Simulation summary

Y3AlIn2N6 (P3m1) was studied in PBEsol, where its formation energy equals -0.95 eV per atom.

An atomically thin sheet of ordered W0.5Mo0.5O3 (Pm) (1 layer) was studied in r2SCAN+rVV10 (remark: doubtful: it includes the strain energy of another functional's geometry), where its formation energy equals -2.12 eV per atom.

Within PBEsol, ordered Sb2Se0.5Te2.5 (C2/m) is found to have a formation energy of -0.15 eV per atom.

Within PBE, Mn3Pd3SiGe2 (P-62m) (remark: doubtful: it includes the strain energy of another functional's geometry) is found to have a formation energy of -0.29 eV per atom.

Within PBEsol, ScGaO3 (R-3) is found to have a formation energy of -2.70 eV per atom.

KCoNiIn9 (P-6m2) was studied in PBE, where its formation energy equals -0.10 eV per atom.

Within r2SCAN+D3(BJ), HfNbS4 (P-3m1) is found to have a formation energy of -1.54 eV per atom.

Within LDA, an atomically thin sheet of Bi2TaNbSe8 is found to have a formation energy of -0.41 eV per atom.

Within PBEsol, monoclinic Ga2O3 is found to have a formation energy of -1.93 eV per atom. When it is measured, the formation enthalpy is -1090 kJ/mol.

PdNiBi2 (P-3m1) was studied in PBE (remark: doubtful: it includes the strain energy of another functional's geometry), where its formation energy equals -0.03 eV per atom.

Within rev-vdW-DF2, TaInPI (P3m1) is found to have a formation energy of -0.29 eV per atom.

Within PBE, Si7Ge (R3) is found to have a formation energy of 0.17 eV per atom.